compound, space group, system, theory, result
NbSnPtSe6, R3, on the lattice of NbSnPtS6, LDA, density of states within about 0.2 eV of the Fermi level 0.478 states/eV per atom
monoclinic TiPtAl2, "P21/m, monoclinic", -, r²SCAN, mean distance from the Al site to its 12 nearest neighbours 2.779 Å
monoclinic Ni3Au2Ga2, "C2/m, monoclinic", keeping the Pd3Au2Ga2 lattice, PBEsol+DMFT, largest lasting moment of a d shell in the paramagnet 0.135 μB; largest instantaneous moment of a d shell 1.009 μB; mass enhancement of the quasiparticles 1.434
Ti3W3Al2C4, P3m1, +0.8% uniaxial strain along [0001], WC, density of states within about 0.4 eV of the Fermi level 0.392 states/eV per atom